{"compound": "adsorbate-free Si(001)-(2×1)", "system": "reaction GeH3SiH3(g) → GeH3* + SiH3* (dissociative adsorption; the two halves go to opposite ends of two neighbouring dimers) at whichever two nearby dimer atoms give the lowest path (bare Si and bare Si), lateral cell area of 2.36 nm²", "method": "r2SCAN+rVV10", "remark": "not checked against measurements", "adsorption energy of the reactant before it reacts (negative values mean binding) [eV]": -0.71, "reaction energy at the most stable site found, from separated reactants to product [eV]": -2.57}
{"compound": "amorphous SiO₂ slab with an areal density of 4.1 OH per nm²", "system": "etch step (*O)3SiF + H2O(g) → (*O)2SiF(OH) + *OH (H2O breaking the Si-O back bond), bonded neighbors of one Si in the initial state: F (1.58 Å), O (1.60 Å), O (1.61 Å), O (1.64 Å), lateral cell area 1.45 nm²", "method": "ωB97M-V//r2SCAN+rVV10", "remark": "not checked against measurements; one patch of a glass that a learned potential made; one site of one small amorphous model; the reference surface relaxed to a lower form; the surface is metastable, as it has a lower form", "ΔE_ads before reaction (negative if bound) [eV]": -0.63, "reaction energy from the separated reactants to the product [eV]": -1.30, "reaction energy from the separated reactants to the product, at the best site found [eV]": -1.37}